Within r2SCAN+rVV10, an M-phase (P21/c) ZrO<sub>2</sub> (110) film with 8 layers of metal ions and vacuum on both sides (with 1 NH3 taken up on each face per 39 Å² cell) (remark: not checked against measurements) is found to have a surface stress along the 5.29 Å cell edge (tensile positive) of -2.43 N/m, an in-plane surface stress normal to the 5.29 Å lattice vector (positive = tensile) of 0.67 N/m and a magnitude of the surface shear stress along the 5.29 Å cell edge of 0.02 N/m.